{"formula": "α-cristobalite SiO2(101) with OSi(CH3)3 and OH surface densities of 2.4 and 2.4 nm⁻², respectively", "case": "band of the antisymmetric Si-C stretch of CH3 bonded to Si (mixed with the rock of CH3 bonded to Si; one mode per cell) at the reacting site after the step O-H* + SiMe3(NMe2) → O-SiMe3* + HNMe2, supercell cross-section 1.6 nm²", "xc": "rev-vdW-DF2", "remark": "one of several forms of this termination; the product may have lower forms", "average length of the stretching bonds [angstrom]": 1.876}
{"formula": "(0001)-oriented α-Al2O3 with a hydroxylated surface (15.3 bridging OH sites/nm²)", "case": "band of the symmetric N-C stretch of CH3 bonded to N (mixed with the bend of OH bonded to two Al; rock of CH3 bonded to N; one mode per cell) at the reacting site before the step O-H* + O-SiMe2(NMe2)* → (O)2SiMe2* + HNMe2 (earlier: SiMe2(NMe2)2 binds at O-H and loses NMe2 as HNMe2), supercell cross-section 1.4 nm²", "xc": "DFT-PBEsol", "average length of the stretching bonds [angstrom]": 1.453}
{"formula": "clean Ru(0001) surface", "case": "band of the Si-C stretch of CH3 bonded to Si (one mode per cell) at the reacting site after the step SiHMe3 → SiMe3* + H*, supercell cross-section 1.0 nm²", "xc": "r²SCAN+rVV10", "remark": "the product may have lower forms", "average length of the stretching bonds [angstrom]": 1.887, "longitudinal interatomic force constant (Cartesian IFC) of the bond [eV/Å²]": 12.4, "weight of the assigned motion in the band [%]": 75}
{"formula": "(0001)-oriented β-Si3N4 with 6.0 NH2 and 6.0 NH surface species per nm²", "case": "band of the Si-N stretch of NH2 bonded to Hf and Si (the higher in wavenumber of 2 such; one mode per cell) at the reacting site before the step N-HfCl2(NH2)* + NH3 → N-HfCl(NH2)2* + HCl (earlier: HfCl4 binds at N-H and loses Cl as HCl, then NH3 replaces the grafted group's Cl with NH2, releasing HCl), supercell cross-section 1.5 nm²", "xc": "rev-vdW-DF2", "average length of the stretching bonds [angstrom]": 1.748}
{"formula": "clean Ir(111) surface", "case": "band of the Ir-O stretch of O bonded to Ir and Mo (one mode per cell) at the reacting site after the step MoO2Cl* → MoO2* + Cl* (earlier: MoO2Cl2 dissociates at its bond to Cl), supercell cross-section 1.0 nm²", "xc": "DFT-PBEsol", "remark": "the product may have lower forms", "average length of the stretching bonds [angstrom]": 2.101}
{"formula": "HfO2(-111) (monoclinic, hydroxylated, terminal OH 2.3/nm², bridging OH 2.3/nm²)", "case": "band of the symmetric Hf-O stretch of OH bonded to two Hf (mixed with the antisymmetric Hf-O stretch of O bonded to four Hf; one mode per cell) at the reacting site after the step O-HfCl3* + H2O → O-HfCl2(OH)* + HCl (earlier: HfCl4 binds at O-H and loses Cl as HCl), supercell cross-section 1.3 nm²", "xc": "r²SCAN+rVV10", "remark": "the product may have lower forms", "average length of the stretching bonds [angstrom]": 2.097, "longitudinal interatomic force constant (Cartesian IFC) of the bond [eV/Å²]": 9.1}
{"formula": "a-InGaZnO4 (6.9 OH/nm²)", "case": "band of the O-H stretch of hydrogen-bonded OH bonded to In and Zn (mixed with the O-H stretch of hydrogen-bonded OH bonded to two Zn; one mode per cell) at the reacting site before the step O-H* + O-SiH2(NEt2)* → (O)2SiH2* + HNEt2 (earlier: SiH2(NEt2)2 binds at O-H and loses NEt2 as HNEt2), supercell cross-section 1.2 nm²", "xc": "rev-vdW-DF2", "remark": "one small patch, and a learned potential made the glass", "average length of the stretching bonds [angstrom]": 0.984}
{"formula": "Si(111) covered with hydrogen except at the reacting site", "case": "band of the Si-Cl stretch of Cl bonded to Si (2 modes per cell) at the reacting site after the step SiH2Cl2(g) → SiH2Cl* + Cl* (at two neighbouring top atoms (bare Si and bare Si)), supercell cross-section 1.2 nm²", "xc": "r²SCAN+rVV10", "remark": "the product may have lower forms", "average length of the stretching bonds [angstrom]": 2.074, "longitudinal interatomic force constant (Cartesian IFC) of the bond [eV/Å²]": 13.7}
{"formula": "clean Mo(110) surface", "case": "band of the symmetric Mo-C stretch of CH bonded to two C and two Mo (mixed with the Mo-C stretch of CH bonded to two C and Mo; skeletal bend at CH bonded to two C and two Mo; one mode per cell) at the reacting site before the step C5H5* → C5H4* + H* (earlier: Cp is adsorbed alone), supercell cross-section 1.1 nm²", "xc": "r²SCAN+rVV10", "average length of the stretching bonds [angstrom]": 2.372, "longitudinal interatomic force constant (Cartesian IFC) of the bond [eV/Å²]": 2.6, "weight of the assigned motion in the band [%]": 33}
{"formula": "GaN(0001), with NH2 on three in four of the top Ga atoms and NH3 on the rest", "case": "band of the Ga-N stretch of NH2 bonded to Ga (mixed with the torsion of NH2 bonded to Ga; 11 modes per cell), 1.0 nm² cell", "xc": "rev-vdW-DF2", "remark": "the slab has an unscreened polarization field", "average length of the stretching bonds [angstrom]": 1.934}